With PBEsol+D3, we obtain for Cd$_2$Ga$_2$Sn$_3$ [#15] (ordering with P$\bar{1}$ symmetry, 75% of pairs unlike) (remark: doubtful: it includes the strain energy of another functional's geometry) an energy per atom referenced to the P$\bar{1}$-ordered phase with 50% unlike pairs of -7.205 meV atom⁻¹.